Computed values

DFT-HSE06 gives S on O's site next to a vacancy of Ga in beta-Ga2O3 (space group C2/m) (charge 0, spin 1/2, on the Ga site with 4 O at a mean 1.84 Å and the O site with 3 Ga at a mean 1.87 Å, about C1 symmetry, nucleus: Ga with 6 O at 1.95 to 2.13 Å, 3.43 Å from the atom with the most spin) (remark: a lower, rearranged state exists; the isotropic part lacks core polarization) a gallium-69 hyperfine parameter along the principal axis of weakest coupling of -27.1 MHz, an intermediate-magnitude principal value of the ⁶⁹Ga hyperfine tensor of -27.5 MHz and a gallium-69 hyperfine parameter along the principal axis of strongest coupling of -27.8 MHz.